DFT results

r2SCAN meta-GGA run on MgPdSn3 [C2/m] finished: average Bader volume of Mg = 7.6 Å^3, average Bader volume of Pd = 26.1 Å^3, average Bader volume of Sn = 28.3 Å^3
r2SCAN meta-GGA run on Zn2MgSr2Ba5 [P4/mbm] finished: average Bader volume of Ba = 40.9 Å^3, average Bader volume of Sr = 49.9 Å^3, average Bader volume of Mg = 61.8 Å^3, average Bader volume of Zn = 51.6 Å^3
r2SCAN meta-GGA run on Ga3RuY2 [P63/mmc] finished: average Bader volume of Y = 15.8 Å^3, average Bader volume of Ru = 22.6 Å^3, average Bader volume of Ga = 19.0 Å^3
r2SCAN meta-GGA run on PrPO4 (praseodymium orthophosphate) [P21/c] finished: average Bader volume of Pr = 16.4 Å^3, average Bader volume of P = 2.7 Å^3, average Bader volume of O = 14.0 Å^3
r2SCAN meta-GGA run on AgPtLa [Cmcm] finished: average Bader volume of La = 21.0 Å^3, average Bader volume of Pt = 24.8 Å^3, average Bader volume of Ag = 24.5 Å^3
r2SCAN meta-GGA run on Rh2MoB4 [Immm] finished: average Bader volume of Mo = 11.4 Å^3, average Bader volume of Rh = 12.9 Å^3, average Bader volume of B = 6.9 Å^3
r2SCAN meta-GGA run on Pd3B [Imm2] finished: average Bader volume of Pd = 15.3 Å^3, average Bader volume of B = 6.5 Å^3
r2SCAN meta-GGA run on Sn2Pd3RhLa2 [P3m1] finished: average Bader volume of La = 21.5 Å^3, average Bader volume of Rh = 21.8 Å^3, average Bader volume of Pd = 21.5 Å^3, average Bader volume of Sn = 23.1 Å^3
r2SCAN meta-GGA run on Sn2In6Ca [P-3m1] finished: average Bader volume of Ca = 15.6 Å^3, average Bader volume of In = 26.8 Å^3, average Bader volume of Sn = 32.0 Å^3
r2SCAN+rVV10 run on Yb3SbIBr2 [P4/mmm] finished: average Bader volume of Yb = 17.9 Å^3, average Bader volume of Sb = 45.3 Å^3, average Bader volume of I = 46.0 Å^3, average Bader volume of Br = 38.8 Å^3
r2SCAN meta-GGA run on Ru2NiMo [P4/mmm] finished: average Bader volume of Mo = 12.6 Å^3, average Bader volume of Ni = 11.1 Å^3, average Bader volume of Ru = 14.6 Å^3
r2SCAN+U run on PtCuLa4Ba2O10 [Cmmm] finished: average Bader volume of Ba = 23.6 Å^3, average Bader volume of La = 17.3 Å^3, average Bader volume of Cu = 12.1 Å^3, average Bader volume of Pt = 18.8 Å^3, average Bader volume of O = 13.2 Å^3
r2SCAN+U run on CaMnF6 [C2/m] finished: average Bader volume of Ca = 12.1 Å^3, average Bader volume of Mn = 6.1 Å^3, average Bader volume of F = 16.0 Å^3
r2SCAN meta-GGA run on SrNiIr2Ga4 [R-3m] finished: average Bader volume of Sr = 20.0 Å^3, average Bader volume of Ni = 11.4 Å^3, average Bader volume of Ir = 23.6 Å^3, average Bader volume of Ga = 15.3 Å^3
r2SCAN meta-GGA run on CaPd2GaGe [P4/nmm] finished: average Bader volume of Ca = 13.9 Å^3, average Bader volume of Pd = 22.0 Å^3, average Bader volume of Ga = 16.9 Å^3, average Bader volume of Ge = 18.7 Å^3
r2SCAN+rVV10 run on Sn2BiNaBr8 [P2/m] finished: average Bader volume of Na = 9.7 Å^3, average Bader volume of Bi = 22.2 Å^3, average Bader volume of Sn = 23.5 Å^3, average Bader volume of Br = 40.1 Å^3